DFT results

| Compound | System | Method | Result |
|---|---|---|---|
| HfO₂ with the antipolar Pbca structure | epitaxially strained to the (101) plane of the polar phase at +3% biaxial strain, in its own lowest-energy orientation | r2SCAN+rVV10 | ECN of Hf 6.8; mean bond length of hafnium atoms 2.146 Å; ECN of O 3.4; mean bond length of oxygen atoms 2.145 Å |
| zinc-blende-type Al₀.₇₅Sc₀.₂₅N alloyed with Mg and Hf at cation fractions of 8.33% and 8.33%, respectively | fully relaxed, single Al₂₈Sc₁₂Hf₄Mg₄N₄₈ SQS | r2SCAN+rVV10 | ECN of Hf 3.9; mean bond length of hafnium atoms 2.039 Å; ECN of N 3.8; mean bond length of nitrogen atoms 1.963 Å |
| polar o-phase (Pca21) Hf₀.₅Zr₀.₅O₂ containing uncompensated O vacancies at a site concentration of 1.56% | +2% biaxial strain relative to the polar phase's (001) plane, lowest-energy orientation for this phase, one Hf₁₆Zr₁₆O₆₃ SQS cell | r2SCAN+rVV10 | ECN of Hf 6.6; mean bond length of hafnium atoms 2.141 Å; ECN of Zr 6.4; mean bond length of zirconium atoms 2.152 Å; ECN of O 3.4; mean bond length of oxygen atoms 2.146 Å |